Relaxed structures from a DFT study of NiCl adsorbed on Ni-terminated δ-Ni2Si(100) (axes b < a < c) precovered with 5.7 I per nm²

They can include metastable forms and reference structures, such as a clean host or a free molecule. Learned potentials proposed many of the starting structures, and made any amorphous part.

A slab (ClI6Ni49Si24), relaxed in rev-vdW-DF2 with the first 32 atoms held:
80
Lattice="10.2355 0 0 -0.551 10.2207 0 0 0 22.5" pbc="T T F"
Ni 0.311 1.679 6
Ni 7.85 4.234 6
Ni 5.154 6.789 6
Ni 2.457 9.344 6
Ni 4.737 0.949 6.646
Ni 2.041 3.504 6.646
Ni 9.58 6.059 6.646
Ni 6.883 8.614 6.646
Si 9.008 0.055 6.872
Si 6.311 2.61 6.872
Si 3.615 5.165 6.872
Si 0.918 7.72 6.872
Si 2.542 1.332 7.232
Si -0.155 3.887 7.232
Si 7.384 6.443 7.232
Si 4.687 8.998 7.232
Ni 8.507 2.226 7.459
Ni 5.81 4.782 7.459
Ni 3.114 7.337 7.459
Ni 0.417 9.892 7.459
Ni 6.777 0.401 8.104
Ni 4.081 2.956 8.104
Ni 1.384 5.511 8.104
Ni 8.923 8.067 8.104
Ni 0.762 2.154 8.508
Ni 8.3 4.709 8.508
Ni 5.604 7.264 8.508
Ni 2.907 9.819 8.508
Ni 9.268 0.329 9.154
Ni 6.571 2.884 9.154
Ni 3.874 5.439 9.154
Ni 1.178 7.994 9.154
Si 5.005 1.215 9.324
Si 2.294 3.781 9.285
Si 9.832 6.337 9.337
Si 7.139 8.883 9.336
Si 0.664 10.138 9.732
Si 8.741 2.472 9.768
Si 6.052 5.027 9.774
Si 3.342 7.589 9.773
Ni 2.797 1.595 9.863
Ni 0.082 4.153 9.91
Ni 7.633 6.705 9.929
Ni 4.923 9.245 9.92
Ni 7.199 0.825 10.582
Ni 4.538 3.394 10.607
Ni 1.795 5.991 10.611
Ni 9.374 8.569 10.637
Ni 0.357 1.646 10.989
Ni 7.896 4.29 11.047
Ni 5.178 6.815 11.013
Ni 2.46 9.395 11.042
Ni 2.029 3.517 11.5
Ni 4.744 0.929 11.572
Ni 9.576 6.074 11.595
Ni 6.844 8.571 11.585
Si 6.319 2.567 12.009
Si 3.572 5.128 11.982
Si 0.88 7.742 12.016
Si 8.402 10.21 12.039
Si 2.546 1.296 12.104
Ni 8.533 2.177 12.226
Si -0.197 3.868 12.201
Si 7.329 6.397 12.238
Si 4.651 8.957 12.236
Ni 5.76 4.726 12.344
Ni 3.068 7.303 12.337
Ni 0.378 9.902 12.514
Ni 6.733 0.353 13.028
Ni 3.954 2.893 13.052
Ni 1.325 5.428 13.066
Ni 8.834 7.997 13.062
Ni 0.895 2.226 13.405
Cl 1.018 0.318 14.684
I 6.37 5.21 14.736
I 3.519 7.901 14.733
I 5.169 1.425 14.758
I -0.229 6.512 14.783
I 7.374 9.179 14.815
I 2.307 3.801 14.89

A slab (ClI6Ni49Si24), relaxed in rev-vdW-DF2 with the first 32 atoms held:
80
Lattice="10.2355 0 0 -0.551 10.2207 0 0 0 22.5" pbc="T T F"
Ni 0.311 1.679 6
Ni 7.85 4.234 6
Ni 5.154 6.789 6
Ni 2.457 9.344 6
Ni 4.737 0.949 6.646
Ni 2.041 3.504 6.646
Ni 9.58 6.059 6.646
Ni 6.883 8.614 6.646
Si 9.008 0.055 6.872
Si 6.311 2.61 6.872
Si 3.615 5.165 6.872
Si 0.918 7.72 6.872
Si 2.542 1.332 7.232
Si -0.155 3.887 7.232
Si 7.384 6.443 7.232
Si 4.687 8.998 7.232
Ni 8.507 2.226 7.459
Ni 5.81 4.782 7.459
Ni 3.114 7.337 7.459
Ni 0.417 9.892 7.459
Ni 6.777 0.401 8.104
Ni 4.081 2.956 8.104
Ni 1.384 5.511 8.104
Ni 8.923 8.067 8.104
Ni 0.762 2.154 8.508
Ni 8.3 4.709 8.508
Ni 5.604 7.264 8.508
Ni 2.907 9.819 8.508
Ni 9.268 0.329 9.154
Ni 6.571 2.884 9.154
Ni 3.874 5.439 9.154
Ni 1.178 7.994 9.154
Si 5.001 1.225 9.317
Si 2.3 3.78 9.302
Si 9.838 6.335 9.325
Si 7.146 8.889 9.309
Si 8.739 2.477 9.746
Si 0.659 10.146 9.738
Si 6.06 5.031 9.751
Si 3.344 7.59 9.77
Ni 2.796 1.595 9.882
Ni 0.08 4.139 9.889
Ni 7.637 6.706 9.895
Ni 4.938 9.264 9.893
Ni 7.231 0.876 10.637
Ni 4.537 3.446 10.632
Ni 1.778 5.942 10.581
Ni 9.391 8.549 10.638
Ni 0.266 1.632 11.023
Ni 5.195 6.774 11.036
Ni 7.864 4.23 11.06
Ni 2.442 9.412 11.068
Ni 2.011 3.474 11.517
Ni 6.859 8.58 11.534
Ni 4.738 0.955 11.554
Ni 9.563 6.026 11.566
Si 6.295 2.591 12.017
Si 3.564 5.108 12.028
Si 0.875 7.694 12.021
Si 8.395 10.208 12.032
Si 2.49 1.291 12.132
Si -0.197 3.835 12.158
Si 7.33 6.364 12.16
Ni 3.077 7.299 12.198
Si 4.623 8.934 12.151
Ni 8.472 2.164 12.473
Ni 5.763 4.748 12.478
Ni 0.352 9.852 12.509
Ni 1.345 5.43 13.034
Ni 8.786 7.937 13.044
Ni 6.654 0.252 13.058
Ni 3.981 2.846 13.071
Ni 0.78 2.184 13.48
Cl 1.202 0.122 14.667
I 4.877 1.087 14.71
I -0.19 6.523 14.758
I 7.162 8.884 14.757
I 8.768 2.554 14.938
I 2.317 3.804 14.852
I 5.923 5.181 14.933

A slab (ClI6Ni49Si24), relaxed in rev-vdW-DF2 with the first 32 atoms held:
80
Lattice="10.2355 0 0 -0.551 10.2207 0 0 0 22.5" pbc="T T F"
Ni 0.311 1.679 6
Ni 7.85 4.234 6
Ni 5.154 6.789 6
Ni 2.457 9.344 6
Ni 4.737 0.949 6.646
Ni 2.041 3.504 6.646
Ni 9.58 6.059 6.646
Ni 6.883 8.614 6.646
Si 9.008 0.055 6.872
Si 6.311 2.61 6.872
Si 3.615 5.165 6.872
Si 0.918 7.72 6.872
Si 2.542 1.332 7.232
Si -0.155 3.887 7.232
Si 7.384 6.443 7.232
Si 4.687 8.998 7.232
Ni 8.507 2.226 7.459
Ni 5.81 4.782 7.459
Ni 3.114 7.337 7.459
Ni 0.417 9.892 7.459
Ni 6.777 0.401 8.104
Ni 4.081 2.956 8.104
Ni 1.384 5.511 8.104
Ni 8.923 8.067 8.104
Ni 0.762 2.154 8.508
Ni 8.3 4.709 8.508
Ni 5.604 7.264 8.508
Ni 2.907 9.819 8.508
Ni 9.268 0.329 9.154
Ni 6.571 2.884 9.154
Ni 3.874 5.439 9.154
Ni 1.178 7.994 9.154
Si 5.001 1.226 9.321
Si 2.306 3.78 9.331
Si 9.838 6.33 9.268
Si 7.14 8.893 9.325
Si 8.746 2.478 9.74
Si 6.041 5.029 9.748
Si 3.365 7.587 9.75
Si 0.647 10.15 9.769
Ni 2.794 1.601 9.899
Ni 0.099 4.144 9.88
Ni 7.617 6.695 9.873
Ni 4.939 9.264 9.896
Ni 7.246 0.881 10.648
Ni 4.533 3.435 10.648
Ni 1.854 5.986 10.624
Ni 9.305 8.51 10.577
Ni 7.801 4.179 11.038
Ni 2.499 9.339 11.032
Ni 0.294 1.746 11.068
Ni 5.157 6.776 11.064
Ni 9.55 6.024 11.464
Ni 4.718 0.917 11.551
Ni 2.028 3.516 11.575
Ni 6.867 8.573 11.566
Si 0.867 7.669 11.964
Si 8.959 0.012 12.054
Si 6.25 2.541 12.056
Si 10.027 3.851 12.142
Si 3.589 5.142 12.051
Si 7.337 6.379 12.13
Si 2.476 1.274 12.156
Si 4.636 8.916 12.156
Ni 0.378 9.852 12.199
Ni 8.448 2.187 12.503
Ni 5.776 4.722 12.488
Ni 3.057 7.308 12.47
Ni 8.902 7.924 13.025
Ni 6.655 0.249 13.069
Ni 3.956 2.819 13.071
Ni 1.238 5.457 13.079
Ni 8.384 4.805 13.489
Cl 9.807 6.327 14.594
I 4.951 1.157 14.745
I 2.228 3.757 14.724
I 7.308 8.915 14.744
I 6.109 5.151 14.938
I 3.043 7.713 14.926
I 8.84 2.547 14.964

A slab (ClI6Ni49Si24), relaxed in rev-vdW-DF2 with the first 32 atoms held:
80
Lattice="10.2355 0 0 -0.551 10.2207 0 0 0 22.5" pbc="T T F"
Ni 0.311 1.679 6
Ni 7.85 4.234 6
Ni 5.154 6.789 6
Ni 2.457 9.344 6
Ni 4.737 0.949 6.646
Ni 2.041 3.504 6.646
Ni 9.58 6.059 6.646
Ni 6.883 8.614 6.646
Si 9.008 0.055 6.872
Si 6.311 2.61 6.872
Si 3.615 5.165 6.872
Si 0.918 7.72 6.872
Si 2.542 1.332 7.232
Si -0.155 3.887 7.232
Si 7.384 6.443 7.232
Si 4.687 8.998 7.232
Ni 8.507 2.226 7.459
Ni 5.81 4.782 7.459
Ni 3.114 7.337 7.459
Ni 0.417 9.892 7.459
Ni 6.777 0.401 8.104
Ni 4.081 2.956 8.104
Ni 1.384 5.511 8.104
Ni 8.923 8.067 8.104
Ni 0.762 2.154 8.508
Ni 8.3 4.709 8.508
Ni 5.604 7.264 8.508
Ni 2.907 9.819 8.508
Ni 9.268 0.329 9.154
Ni 6.571 2.884 9.154
Ni 3.874 5.439 9.154
Ni 1.178 7.994 9.154
Si 9.831 6.328 9.243
Si 4.997 1.22 9.333
Si 2.304 3.771 9.317
Si 7.139 8.895 9.349
Si 6.055 5.034 9.74
Si 8.739 2.478 9.786
Si 3.359 7.597 9.761
Si 0.673 10.153 9.758
Ni 2.801 1.602 9.922
Ni 0.088 4.149 9.866
Ni 7.629 6.712 9.89
Ni 4.941 9.257 9.915
Ni 7.2 0.87 10.619
Ni 4.539 3.428 10.614
Ni 1.851 5.942 10.583
Ni 9.336 8.557 10.6
Ni 0.33 1.674 11.043
Ni 7.829 4.265 11.045
Ni 5.149 6.758 10.992
Ni 2.498 9.377 11.056
Ni 9.568 6.046 11.451
Ni 4.748 0.913 11.583
Ni 1.984 3.49 11.563
Ni 6.896 8.592 11.621
Si 0.918 7.703 11.869
Si 8.976 0.022 12.021
Si 3.541 5.082 12.04
Si 6.246 2.579 12.08
Si 2.522 1.3 12.232
Si -0.186 3.867 12.151
Si 7.381 6.42 12.174
Si 4.697 8.998 12.236
Ni 8.497 2.23 12.37
Ni 3.103 7.301 12.358
Ni 0.401 9.867 12.393
Ni 5.764 4.767 12.471
Ni 4.004 2.895 12.966
Ni 6.835 0.413 13.123
Ni 1.202 5.562 13.058
Ni 9.068 7.852 13.095
Ni 5.512 7.166 13.434
Cl 5.972 5.201 14.651
I 9.474 5.843 14.695
I 8.009 2.16 14.824
I 2.83 6.711 14.789
I -0.094 9.553 14.82
I 5.862 9.072 15.119
I 3.232 2.172 15.172

A slab (ClI6Ni49Si24), relaxed in rev-vdW-DF2 with the first 32 atoms held:
80
Lattice="10.2355 0 0 -0.551 10.2207 0 0 0 22.5" pbc="T T F"
Ni 0.311 1.679 6
Ni 7.85 4.234 6
Ni 5.154 6.789 6
Ni 2.457 9.344 6
Ni 4.737 0.949 6.646
Ni 2.041 3.504 6.646
Ni 9.58 6.059 6.646
Ni 6.883 8.614 6.646
Si 9.008 0.055 6.872
Si 6.311 2.61 6.872
Si 3.615 5.165 6.872
Si 0.918 7.72 6.872
Si 2.542 1.332 7.232
Si -0.155 3.887 7.232
Si 7.384 6.443 7.232
Si 4.687 8.998 7.232
Ni 8.507 2.226 7.459
Ni 5.81 4.782 7.459
Ni 3.114 7.337 7.459
Ni 0.417 9.892 7.459
Ni 6.777 0.401 8.104
Ni 4.081 2.956 8.104
Ni 1.384 5.511 8.104
Ni 8.923 8.067 8.104
Ni 0.762 2.154 8.508
Ni 8.3 4.709 8.508
Ni 5.604 7.264 8.508
Ni 2.907 9.819 8.508
Ni 9.268 0.329 9.154
Ni 6.571 2.884 9.154
Ni 3.874 5.439 9.154
Ni 1.178 7.994 9.154
Si 4.996 1.218 9.313
Si 2.292 3.774 9.296
Si 9.832 6.329 9.323
Si 7.143 8.88 9.324
Si 8.742 2.476 9.79
Si 6.064 5.048 9.757
Si 3.361 7.583 9.774
Si 0.649 10.161 9.752
Ni 2.79 1.593 9.901
Ni 0.089 4.139 9.904
Ni 7.637 6.709 9.934
Ni 4.934 9.256 9.893
Ni 4.522 3.421 10.54
Ni 7.216 0.836 10.6
Ni 1.799 5.971 10.579
Ni 9.366 8.546 10.588
Ni 0.35 1.702 11.047
Ni 2.42 9.346 10.98
Ni 7.846 4.261 11.067
Ni 5.195 6.798 11.063
Ni 2.021 3.503 11.541
Ni 4.717 0.912 11.553
Ni 9.563 6 11.565
Ni 6.852 8.607 11.575
Si 6.259 2.573 11.977
Si 3.591 5.123 11.967
Si 0.844 7.663 12
Si 8.422 10.216 12.045
Si 2.541 1.355 12.211
Si 4.684 8.979 12.2
Ni 8.486 2.209 12.336
Si -0.157 3.859 12.253
Si 7.361 6.413 12.277
Ni 3.094 7.323 12.315
Ni 5.796 4.761 12.431
Ni 0.402 9.868 12.426
Ni 4.072 2.958 12.932
Ni 8.899 8.025 12.931
Ni 1.431 5.503 13.043
Ni 6.728 0.435 13.09
Ni 2.83 9.713 13.426
Cl 1.386 0.039 14.597
I 8.318 1.635 14.784
I 2.551 7.151 14.765
I 5.157 4.138 14.87
I 0.698 4.043 14.961
I 7.968 7.12 15.02
I 4.702 10.129 15.137

A slab (I6Ni48Si24), relaxed in rev-vdW-DF2 with the first 32 atoms held:
78
Lattice="10.2355 0 0 -0.551 10.2207 0 0 0 22.5" pbc="T T F"
Ni 0.311 1.679 6
Ni 7.85 4.234 6
Ni 5.154 6.789 6
Ni 2.457 9.344 6
Ni 4.737 0.949 6.646
Ni 2.041 3.504 6.646
Ni 9.58 6.059 6.646
Ni 6.883 8.614 6.646
Si 9.008 0.055 6.872
Si 6.311 2.61 6.872
Si 3.615 5.165 6.872
Si 0.918 7.72 6.872
Si 2.542 1.332 7.232
Si -0.155 3.887 7.232
Si 7.384 6.443 7.232
Si 4.687 8.998 7.232
Ni 8.507 2.226 7.459
Ni 5.81 4.782 7.459
Ni 3.114 7.337 7.459
Ni 0.417 9.892 7.459
Ni 6.777 0.401 8.104
Ni 4.081 2.956 8.104
Ni 1.384 5.511 8.104
Ni 8.923 8.067 8.104
Ni 0.762 2.154 8.508
Ni 8.3 4.709 8.508
Ni 5.604 7.264 8.508
Ni 2.907 9.819 8.508
Ni 9.268 0.329 9.154
Ni 6.571 2.884 9.154
Ni 3.874 5.439 9.154
Ni 1.178 7.994 9.154
Si 4.994 1.22 9.301
Si 2.289 3.779 9.326
Si 9.829 6.323 9.335
Si 7.144 8.877 9.326
Si 8.734 2.472 9.77
Si 6.043 5.022 9.77
Si 3.355 7.585 9.763
Si 0.652 10.146 9.763
Ni 2.789 1.598 9.894
Ni 0.076 4.136 9.927
Ni 7.62 6.686 9.927
Ni 4.939 9.259 9.894
Ni 7.225 0.838 10.61
Ni 4.493 3.427 10.61
Ni 1.783 5.954 10.569
Ni 9.344 8.489 10.569
Ni 0.343 1.757 11.025
Ni 7.902 4.288 11.008
Ni 5.231 6.825 11.025
Ni 2.523 9.415 11.044
Ni 4.75 0.963 11.537
Ni 2.011 3.518 11.578
Ni 9.567 6.045 11.603
Ni 6.899 8.585 11.578
Si 8.987 0.022 12.002
Si 6.288 2.585 11.969
Si 3.584 5.142 12.002
Si 0.902 7.703 11.977
Si 2.499 1.317 12.166
Ni 3.109 7.326 12.196
Si 4.674 8.955 12.165
Ni 0.407 9.886 12.196
Ni 8.467 2.193 12.317
Si -0.189 3.894 12.274
Ni 5.779 4.74 12.316
Si 7.393 6.408 12.274
Ni 6.677 0.302 13.049
Ni 3.987 2.851 13.049
Ni 1.387 5.52 13.034
Ni 8.932 8.07 13.034
I 9.173 2.789 14.677
I 6.345 5.467 14.677
I 4.996 1.221 14.759
I 2.6 4.101 14.81
I 0.211 6.974 14.837
I 7.445 9.201 14.809
